First-principles data

Formula & Case & Functional & Remark & Result \\
\hline
hydroxylated monoclinic ZrO2(-111) with 4.5 bridging OH nm⁻² & reaction O-H* + HfCl4 → O-HfCl3* + HCl at a full inhibitor layer of butanethiol (bound by BuSH + OH* → C4H9S* + H2O; 3.0 per nm²), less one molecule per cell,, 1.33 nm² cell, gas at 10 Pa & transition-state theory on rev-vdW-DF2//r2SCAN+rVV10 & not checked against measurements; from a constrained structure, not a true saddle; the products lie above the transition state; with estimated vibrations & Arrhenius activation energy for reaction from the adsorbed state (250 °C) 0.75 eV; log k (base 10, k in s⁻¹) for the surface reaction from the adsorbed state at 250 °C 5.8; log10 γ (γ = reaction probability per collision) at 250 °C 0.0 \\
wurtzite CoO(0001) with 5.7 bridging OH per nm² (a model of cobalt's native oxide) & reaction O-H* + Mo(NMe2)4 → O-Mo(NMe2)3* + HNMe2 (Mo(NMe2)4 = tetrakis(dimethylamido)molybdenum), 1.40 nm² cell, gas at 10 Pa & transition-state theory on optB88-vdW//r2SCAN+rVV10 & r2SCAN+rVV10 missed its lab check on sticking probabilities; a spin crossing wasn't calculated; an electron probably moves on adsorption; includes a rearrangement of the surface; its electronic state is in doubt; this method nearly closes the oxide's gap & Arrhenius activation energy for reaction from the adsorbed state (250 °C) 0.87 eV; log k (base 10, k in s⁻¹) for the surface reaction from the adsorbed state at 250 °C 4.2 \\
amorphous TiO2 with 4.1 OH per nm² & reaction O-H* + TiCl4 → O-TiCl3* + HCl at a full inhibitor layer of acetic acid (bound by AcOH + OH* → C2H3O2* + H2O; 4.1 per nm²), less one molecule per cell,, 1.46 nm² cell, gas at 10 Pa & transition-state theory on optB88-vdW//r2SCAN+rVV10 & not checked against measurements; one patch of a glass that a learned potential made; with estimated vibrations & Arrhenius activation energy for reaction from the adsorbed state (250 °C) 0.32 eV; log k (base 10, k in s⁻¹) for the surface reaction from the adsorbed state at 250 °C 10.0; log10 of the rate constant of the reverse reaction in s⁻¹ at 250 °C 8.7; activation energy from the local Arrhenius slope for gaseous product desorption at 250 °C 0.29 eV; log10(k_des/s⁻¹) of the gaseous product at 250 °C 12.4; log10 γ (γ = reaction probability per collision) at 250 °C -0.1 \\
bare platinum(111) & reaction HfCl4 → HfCl3* + Cl* at a full inhibitor layer of (dimethylamino)trimethylsilane (bound by SiMe3(NMe2) → SiC5H14N* + ½ H2; 1.8 per nm²), less one molecule per cell,, 1.67 nm² cell, gas at 10 Pa & transition-state theory on optB88-vdW//r2SCAN+rVV10 & not checked against measurements; an unconfirmed saddle; with estimated vibrations & Arrhenius activation energy for reaction from the adsorbed state (250 °C) 0.42 eV; log k (base 10, k in s⁻¹) for the surface reaction from the adsorbed state at 250 °C 9.0; log10 of the rate constant of the reverse reaction in s⁻¹ at 250 °C 10.4; log₁₀ of the forward reaction rate per surface site (s⁻¹) at 250 °C, back reaction ignored 4.1 \\